Computed values

Within DFT (PBE), the (0 1 0) surface plane of HfSiO4 (hafnium silicate) (space group Cmmm) (6.5 Å thin film) is found to have a calculated minimum direct energy gap of 2.105 eV.
Within PBE0@PBE, chalcopyrite silver gallium selenide (1 1 0) (space group I-42d) (6.3 Å thin film) is found to have a calculated minimum direct energy gap of 2.941 eV. Measurements on bulk AgGaSe2 (chalcopyrite, I-42d) find a band gap of 1.8 eV (298 K).
The (110) surface of antifluorite Mg2Sn (space group Fm-3m) (11.9 Å film) was studied in r2SCAN meta-GGA, where its calculated minimum direct energy gap equals 0.415 eV. When bulk Mg2Sn (Fm-3m) is measured, the smallest direct gap is 1.2 eV.
Within PBE0@PBE, a nanosheet of S5Sb4Se (space group Cm) (3 ML) is found to have a calculated minimum direct energy gap of 0.945 eV.
Within vdW-DF-cx, a sheet of BiSbBr6 (space group C2) (2 layers) is found to have a calculated minimum direct energy gap of 2.476 eV.
Within r2SCAN meta-GGA, a nanosheet of 1T-tin diselenide (2 ML) is found to have a calculated minimum direct energy gap of 1.214 eV. In the lab, bulk SnSe2 (CdI2 type, P-3m1) shows a smallest direct gap of 1.62 eV (single crystal, 300 K, forbidden direct transitions, optical absorption edge).
A nanosheet of CdI2-type magnesium iodide (1L) was studied in revPBE, where its calculated minimum direct energy gap equals 4.223 eV.
Within HSE06@PBE, H6LiNaSi (1 1 0) (space group F-43m) (10.0 Å thin film) is found to have a calculated minimum direct energy gap of 2.876 eV.